First-principles data

formula, case, theory, remark, 0 K thermochemical threshold energy [eV]
gas-phase dissociative electron attachment e⁻ + Rh(acac)(C2H4)2 → Rh(acac)(C2H4)⁻ + C2H4, acac: acetylacetonato, ωB97M-V//ωB97X-D3(BJ), not checked against measurements, 0.58
the gas-phase dissociative ionization e⁻ + SiI(OMe)3 → Si(OMe)3 + I⁺ + 2 e⁻, -, r2SCAN-D4//ωB97X-D3(BJ), not checked against measurements, 13.87